MnFe5 [P2/m] (+1% biaxial strain in the (010) plane) was studied in PET-OMat-S (machine-learned potential), where its energy relative to the unstrained cell equals 2.094 meV/atom and its mean in-plane stress, positive in tension equals 2.909 GPa.
Within PET-OMat-S (machine-learned potential), A15 Nb3Sb (+0.8% axial strain in the [001] direction) is found to have an energy relative to the unstrained cell of 0.532 meV/atom and a uniaxial stress, positive in tension of 1.172 GPa.
Within MACE-MPA-0 (machine-learned potential), ordered Sn0.25Si0.25Ge0.5 [R3m] (-0.8% (0001) biaxial strain) is found to have an energy relative to the unstrained cell of 1.200 meV/atom and a mean in-plane stress, positive in tension of -0.962 GPa.
Within CHGNet 0.3.0+D3(BJ) (machine-learned potential), Bi2TeI [R-3m] (+0.75% biaxial strain in the (0001) plane) is found to have an energy relative to the unstrained cell of 0.181 meV/atom and a mean in-plane stress, positive in tension of 0.101 GPa.